First-principles data

Cu1 Ni2 S2 Se1 (space group Cmc2_1, orthorhombic) | r2SCAN | states at the Fermi level: 0.61 per eV per atom
As6 Ca3 Hf2 Ti1 (space group C2/m, monoclinic) | r2SCAN | nearest neighbours (Ti–As): 2.66 Å | nearest neighbours (Hf–As): 2.72 Å | nearest neighbours (Ca–As): 2.92 Å
Sb4 Se7 Sn1 (space group P2_1/m, monoclinic) | r²SCAN + spin-orbit coupling | valence spin splitting: 0.00 meV | valence spin splitting coefficient α: 0.00 eV Å | conduction spin splitting: 0.00 meV | conduction spin splitting coefficient α: 0.00 eV Å
WPt9In2 (space group P4/mmm) | r2SCAN | states at Fermi level with spin-orbit coupling: 0.41 per eV per atom
YHg3 (space group P63/mmc) | r2SCAN | nearest neighbours (Hg–Hg): 3.11 Å | nearest neighbours (Y–Hg): 3.13 Å
rocksalt-derived Mg2NbN3 (space group C2/m, monoclinic) | r²SCAN + spin-orbit coupling | r2SCAN gap with the coupling: 1.18 eV
Rb2NaCu2F7 (space group I4/mmm) | r²SCAN+U | magnetic moment: 0.00 μB per atom
C4H7N2O3PZn (space group P212121) | r²SCAN+rVV10 | mean Bader basin volume (Zn): 11.0 Å³ | mean Bader basin volume (C): 9.6 Å³ | mean Bader basin volume (P): 3.7 Å³ | mean Bader basin volume (O): 17.6 Å³ | mean Bader basin volume (N): 12.2 Å³ | mean Bader basin volume (H): 6.5 Å³
Cl6 Cu2 Fr1 (space group C2/m, monoclinic) | r²SCAN+rVV10 | volume: 25.5 Å³ per atom
L10 PtZn | r2SCAN | interband ε2 (3 eV): 9.7 | interband ε2 (5 eV): 6.2
As3 Sn3 Y10 (space group P-62m, hexagonal) | r2SCAN | field gradient Vzz (Sn): 9.41 ×10²¹ V/m² | field gradient's asymmetry (Sn): 0.10 | field gradient Vzz (As): 4.59 ×10²¹ V/m² | field gradient's asymmetry (As): 0.17 | quadrupole coupling size (As): 34.5 MHz | highest NQR line (As): 17.4 MHz
Cl1 O8 Pb2 Se2 V1 (space group P2_1, monoclinic) | r2SCAN | electron density of states mass: 4.4 m_e | effective density of conduction states at 300 K: 2.3e+20 per cm³ | distance to the next conduction band: 0.71 eV | hole mass: 4.3 m_e | hole density of states mass: 7.3 m_e | effective density of valence states at 300 K: 4.9e+20 per cm³
Ba2SrMoO6 (space group C2/m) | r2SCAN | elastic constant (C11): 192 GPa | elastic constant (C12): 62.0 GPa | elastic constant (C13): 84.9 GPa | elastic constant (C22): 175 GPa | elastic constant (C23): 93.3 GPa | elastic constant (C33): 168 GPa
TlSr2MnO5 (space group P4/mmm) | HSE06 | theoretical band gap: 2.11 eV
Al2 Mn1 Rh1 (space group P4/mmm, tetragonal) | r2SCAN | width of hyperbolic range: 0.00 eV | mean interband ε2 from 800 to 2500 nm: 21
Hf3Ru2Pt (space group P4/mmm) | r2SCAN | resistivity times mean free path along worst axis: 13.5 ×10⁻¹⁶ Ω m²
Ag1 Mn4 Pd5 (space group Pmmm, orthorhombic) | r2SCAN | formation energy: -0.47 eV per atom
Ca3 Ga3 Ge2 Ru1 (space group P-62m, hexagonal) | r2SCAN | electrons per atom (filled shells, Ru 4d): 7.7 | band centre from the Fermi level (filled shells, Ru 4d): -1.50 eV | electrons per atom (filled shells, Ga 4s): 1.2 | band centre from the Fermi level (filled shells, Ga 4s): -6.38 eV | electrons per atom (filled shells, Ga 4p): 2.3 | band centre from the Fermi level (filled shells, Ga 4p): -3.10 eV
Au1 Y3 Zn1 (space group Cmcm, orthorhombic) | r2SCAN | bulk modulus: 66 GPa
Cr4 Mo3 V1 (space group Pmmm, orthorhombic) | r2SCAN | colour CIELAB (L*): 82 | colour CIELAB (a*): 0.00 | colour CIELAB (b*): 1 | colour CIELAB (C*): 1
Au1 F9 K3 Li2 (space group C2/m, monoclinic) | HSE06 | theoretical band gap: 2.01 eV
Ir1 La3 Sr1 (space group Imma, orthorhombic), 193Ir Mössbauer spectroscopy | r2SCAN | isomer shift against Ir metal (Ir): 3.62 mm/s
Ce5Si3 (space group P63/mcm) | r2SCAN | mean Bader basin volume (Ce): 24.8 Å³ | mean Bader basin volume (Si): 31.6 Å³
Hg3 K2 S8 Si2 (space group C2, monoclinic) | r²SCAN+rVV10 | formation energy: -0.80 eV per atom
Ca2 Co1 N2 Rh1 (space group Pmmm, orthorhombic) | r²SCAN + spin-orbit coupling | orbital moments (spins along c, Co): 0.061 μB | orbital moments (spins along c, Rh): 0.004 μB | orbital moments (spins along b, Co): 0.067 μB | orbital moments (spins along b, Rh): 0.007 μB
Nb4 W5 (space group I4/mmm, tetragonal) | r2SCAN | mean Bader charge (Nb): 0.45 e | mean Bader charge (W): -0.36 e
F15 In1 Zr3 (space group R-3c, rhombohedral) | r2SCAN | electron density of states mass: 14 m_e | effective density of conduction states at 300 K: 1.3e+21 per cm³ | distance to the next conduction band: 0.00 eV | hole mass: 20 m_e | hole density of states mass: 21 m_e | effective density of valence states at 300 K: 2.4e+21 per cm³
La3 O3 Se1 (space group R-3, rhombohedral) | r2SCAN | field gradient Vzz (La): 4.49 ×10²¹ V/m² | field gradient's asymmetry (La): 0.19 | quadrupole coupling size (La): 22.4 MHz | highest NQR line (La): 4.77 MHz | field gradient Vzz (O): -1.11 ×10²¹ V/m² | field gradient's asymmetry (O): 0.39
Eu1 Hg5 (space group Cmmm, orthorhombic) | r2SCAN | nearest neighbours (Hg–Hg): 3.19 Å | nearest neighbours (Eu–Hg): 3.31 Å
NaSn2SbCl8 (space group P2/m) | r²SCAN+rVV10 | field gradient Vzz (Sb): 3.50 ×10²¹ V/m² | field gradient's asymmetry (Sb): 0.74 | quadrupole coupling size (Sb): 45.9 MHz | highest NQR line (Sb): 12.7 MHz
Cu1 Pd2 Sn1 (space group Pmma, orthorhombic) | r2SCAN | interband ε2 (0.5 eV): 49 | interband ε2 (0.75 eV): 38 | interband ε2 (1 eV): 28 | interband ε2 (1.25 eV): 25 | interband ε2 (1.5 eV): 25 | interband ε2 (2 eV): 20
F6 K1 Os1 (space group R-3, rhombohedral) | r2SCAN | mean Bader charge (K): 0.93 e | mean Bader charge (Os): 2.76 e | mean Bader charge (F): -0.62 e